Calculated properties

Crystal & Symmetry & Theory & Remark & Energy of formation [eV per atom] & expt. \\
\hline
Pd12AuGe3 & P4/mmm & PET-OMat-S (machine-learned potential) & - & -0.30 & - \\
MnPt4Zn3 intermetallic & Pmmm & DFT (r2SCAN) & - & -0.65 & - \\
Ta12NiRh3 intermetallic & Fm-3 & DFT-PBEsol & - & -0.26 & - \\
GePtO4 & I41md & DFT (r2SCAN) & - & -1.25 & - \\
SrMg2Bi2O8 & R-3 & MACE-MPA-0 (machine-learned potential) & - & -1.73 & - \\
strontium mercury fluoride SrHgF4 & Cmcm & SOGGA & doubtful: it includes the strain energy of another functional's geometry & -2.52 & - \\
Ag2Au3In & C2 & SevenNet-0 (machine-learned potential) & - & -0.12 & - \\
Ti4AlGa intermetallic & Cmmm & DFT (r2SCAN) & - & -0.35 & - \\
TiCu2Al intermetallic & P63/mmc & PET-OMat-S (machine-learned potential) & - & -0.25 & - \\
Ru3PtNi2 & P3m1 & DFT (r2SCAN) & - & 0.07 & - \\
uranium antimonide USb2 & P4/nmm & DFT (r2SCAN) & - & -0.51 & formation enthalpy = -173.6 kJ/mol (298.15 K, direct reaction calorimetry) \\
WAu4 intermetallic & I4/m & PET-OMat-S (machine-learned potential) & - & 0.39 & - \\
iron oxide Fe4O5 & I4/m & DFT (r2SCAN) & - & -1.47 & - \\
iron nickel antimonide FeNi6Sb & P4/mmm & DFT (r2SCAN) & doubtful: it includes the strain energy of another functional's geometry & -0.10 & - \\
ZrGeO4 & R-3m & DFT-PBEsol & - & -2.27 & - \\
MgScGa6 intermetallic & P4/mmm & DFT-PBEsol & - & -0.30 & - \\
Zn5HgS4Se2 & P3m1 & hybrid DFT (HSE06) & - & -0.78 & - \\
Cd4AsSe2I & Aem2 & DFT-PBEsol & - & -0.42 & - \\
silver zinc arsenide AgZnAs & P63mc & PET-OMat-S (machine-learned potential) & - & 0.00 & - \\
Lu2TeS & R3m & DFT (r2SCAN) & - & -1.74 & - \\
FeTe & P63/mmc & AM05 & - & -0.01 & - \\
Zn2Ga2S2Se3 & P-3m1 & rev-vdW-DF2 & - & -0.62 & - \\
C10H10AuN2Se8 & P-1 & DFT (LDA) & doubtful: it includes the strain energy of another functional's geometry & 0.11 & - \\
FeB-type HfSi & Pnma & rSCAN & doubtful: it includes the strain energy of another functional's geometry & -0.87 & formation enthalpy = -142 kJ/mol (298 K) \\